Calculated properties

With LDA, we obtain for wurtzite ZnO with S on 2.08% of the anion sites (stress-free, Zn48O47S cell, single domain) (remark: the same calculation in r2SCAN+rVV10 missed its lab check) a 33 component of the piezoelectric strain tensor d of 11.5 pm/V, a 31 component of the piezoelectric strain tensor d of -5.8 pm/V, a 15 component of the piezoelectric strain tensor d of -13.9 pm/V and a substrate-clamped piezoelectric response d33,f along c of 5.49 pm/V.
Calculations on gaseous NHNH (10 Pa in 100 Pa N2) with unimolecular rate theory on ωB97M-V//PBE0-D3(BJ) (remark: this method missed its lab check on main-group rates; faster routes may be missing) yield an upper-limit log10 k_tot (k_tot in s⁻¹), single-step unimolecular dissociation, all channels, 100 °C of -26.1, an upper-limit log10 k_tot (k_tot in s⁻¹), single-step unimolecular dissociation, all channels, 200 °C of -18.5, an upper-limit log10 k_tot (k_tot in s⁻¹), single-step unimolecular dissociation, all channels, 300 °C of -13.5 and an upper-limit log10 k_tot (k_tot in s⁻¹), single-step unimolecular dissociation, all channels, 400 °C of -10.0.
With r2SCAN+rVV10, we obtain for the reaction B-C + H2 → B-H + H-C of one molecule with one B-C bond in amorphous Si28B24N54C8H10 cell representing SiBCN with 8 at.% H (at one 1.61 Å bond picked as typical, with the attacked B bonded to 2 N and 1 C, and the leaving C to 1 B and 3 Si at angles of 102°, 110° and 132° to the bond, in the product) (remark: the glass is a bond-switching model) a Bader charge on B at the site of attack of 2.12 e, a Bader charge q(C) of the leaving atom of -2.14 e, a QTAIM charge of the molecule's attacking H atom of -0.64 e and an AIM charge on the hydrogen atom being transferred of 0.02 e.
With ωB97M-V/C-PCM//B3LYP-D4, we obtain for the attack of two HF molecules in water that cleaves the Al–N bond of Al(OH)2(H2O)-NHAl(OH)2(H2O) (a molecular model of AlN) (explicit solvation by 3 extra waters, 1 molar etchant in preassociated form, bond from metal to entering group formed first) (remark: this method missed its lab check; rough, as its top isn't a saddle; the metal has fewer neighbors than in many solids, so may react far more easily than its film; the metal may hold too few waters; ωB97M-V's barriers on metals are below measured ones; forms with a further bridge, which can be much lower, were left out) a Δ‡G at 25 °C (greatest increase from the reactants or any preceding local minimum) of 55.3 kJ mol⁻¹ and a log10 k (Eyring, per bond, k in s⁻¹, 25 °C, 1 M preassociated etchant) of 3.1.
With optB88-vdW//rev-vdW-DF2, we obtain for the bond scission of adsorbed HCOO that gives CO2* and H* on molybdenum (111) (remark: not checked against measurements) a ΔE_rxn (species adsorbed separately) of -0.29 eV.
Calculations on the gas-phase dissociative ionization e⁻ + Hf(NH2)3(NMe2) → Hf(NH2)2(NMe2)⁺ + NH2 + 2 e⁻ with r2SCAN-D4//ωB97X-D3(BJ) (remark: not checked against measurements) yield a 0 K thermochemical limit for the reaction of 9.98 eV.
With r2SCAN, we obtain for Cl on O's site in amorphous In-Ga-Zn oxide (In:Ga:Zn = 1:4:1) (at an O site originally bonded to Ga at 1.83 Å, Ga at 1.92 Å, Ga at 2.15 Å, Fermi level at the conduction band minimum, against ½Cl2 and ½O2) (remark: a learned potential made the glass; not checked against measurements; one site in one model; in a larger cell the conduction band may take its electrons; includes a lasting rearrangement of the glass) a formation energy in charge state -1 of 3.38 eV.
With r2SCAN-D4//ωB97X-D3(BJ), we obtain for gaseous SnHI3 (name: hydridotriiodotin) (remark: not checked against measurements; probably a little low, as the bonds to iodine come out too short) an EA (vertical) of 1.22 eV and a vertical detachment energy (VDE) of the anion of 2.93 eV.